Calculated properties

Crystal	Space group	Case	Method	Remark	Result
CsAsH2	No. 8	-	PBEsol	-	hole mass (harmonic mean over directions) 1.287 m_e
Zr4CuC2N	No. 166	(11-20) surface plane, 8.2 Å film	SOGGA	-	work function 3.1 eV
MgPt2Al	No. 123	(110) surface plane, 6.1 Å film	PBEsol	-	surface energy 1.7 J/m2
Nb4VN5	No. 187	neutral H in an interstitial position, 40-atom cell, from the pure elements	vdW-DF2	doubtful: it includes the strain energy of another functional's geometry	formation energy 1.2 eV
ordered Sr0.5Ca1.5Si	No. 26	-	HSE06	-	calculated band gap 0.8 eV
tolbachite (copper(II) chloride)	-	sheet, 2 layers	r2SCAN+D3(BJ)	doubtful	work function 6.7 eV
TaRh3	No. 194	(0001) surface plane, 8.8 Å film	r2SCAN+SOC	-	calculated band gap 0.0 eV
LaNiAu2	Cmcm	(001) surface, 7.5 Å film	vdW-DF-C09	-	work function 3.9 eV
Sc10Ge3Te3	No. 157	-	HSE06	-	density of states within about 0.4 eV of the Fermi level 0.597 states/eV per atom
BaTi2Nb2O6	No. 65	-	r²SCAN	-	calculated gap between filled and empty levels 0.000 eV
CaAg2	Imma	Y substituting for Ca, 1 in 8	r²SCAN	-	lattice constant a 4.635 Å; lattice constant b 7.238 Å; lattice constant c 8.184 Å; mean distance from the doped site to its 16 nearest neighbours 3.426 Å; change in volume per atom -0.745 %
BaAgF5	No. 2	neutral missing F atom (site 3 of 5), 28-atom cell	rMS-RPBEl	doubtful: a label or description may not fit the structure that was computed	largest spin moment on one atom 0.552 μB
Sc3SiSe2	No. 15	neutral missing Sc atom (site 1 of 2), 36-atom cell	r²SCAN	-	density of states within about 0.4 eV of the Fermi level 0.238 states/eV per atom
RuPtNi2Al4	P4mm	(110) surface, 4.2 Å film	r2SCAN+rVV10	doubtful	density of states within about 0.2 eV of the Fermi level 0.502 states/eV per atom
InSb2Se	No. 2	(010) surface plane, 20.9 Å film	HSE06	-	calculated band gap 1.2 eV
Rh4Ni3Ge	I4/mmm	(100) surface, 3.8 Å film	PBEsol	-	surface energy 2.3 J/m2
BaSr2CaMg4Co4Ga8	No. 139	-	MACE-MPA-0 (machine-learned potential)	-	transverse speed of sound in a polycrystal 2.470 km/s; elastic Debye temperature 295.1 K
In4S3Se3	Pm	sheet, 2 layers	r2SCAN+D3(BJ)-ATM+SOC	doubtful	ionization energy 4.4 eV
AgSnBi	No. 166	(10-11) surface plane, 11.5 Å film	HSE06	-	work function 4.4 eV
NiAu5Cu6	No. 65	neutral missing Au atom (site 2 of 3), 36-atom cell, from the pure elements	PBEsol	-	formation energy 1.7 eV
Pt3B2	No. 167	B-site N, 1 in 16	HSE06	-	substitution energy 4.9 eV
Sc3Cu2Zn	No. 164	neutral O in an interstitial position, 36-atom cell	PBEsol	-	density of states within about 0.4 eV of the Fermi level 0.845 states/eV per atom
RuTlTeO6	P312	(11-20) surface, 5.3 Å film	HISS	doubtful	electron affinity 6.3 eV
Sr2Ag	I4/mcm	(101) surface, 13.2 Å film	PBEsol	-	work function 2.6 eV
Ta8Pd	I4/mmm	-	PBEsol	-	elastic constant C33 290.5 GPa; elastic constant C44 83.48 GPa; Poisson's ratio (Hill average) 0.339; longitudinal speed of sound in a polycrystal 4.352 km/s; transverse speed of sound in a polycrystal 2.149 km/s; elastic Debye temperature 277.7 K
K2B2ZrO6	No. 166	K-site Cs, 1 in 8	HSE06	doubtful: it includes the strain energy of another functional's geometry	substitution energy 0.6 eV
CoPt2O6	No. 162	(10-10) surface plane, 13.2 Å film	HISS	doubtful	electron affinity 5.0 eV
Y2Al	No. 62	(010) surface plane, 10.1 Å film	HSE06	doubtful: it includes the strain energy of another functional's geometry	surface energy 1.2 J/m2
NbMoAlC	No. 186	Mo-site Cr, 1 in 8	r2SCAN+rVV10	-	substitution energy 0.5 eV
AlInGa2As4	P-42m	-	MS2	-	calculated band gap 0.9 eV
ordered InP0.125As0.875	No. 38	In-site Ga (site 3 of 5), 1 in 16	evGW0@r2SCAN	-	calculated widest gap near the Fermi level 0.321 eV; calculated gap between filled and empty levels 0.321 eV
Ru3ZnSi2	P4/mmm	(101) surface, 11.1 Å film	vdW-DF-C09	-	work function 4.3 eV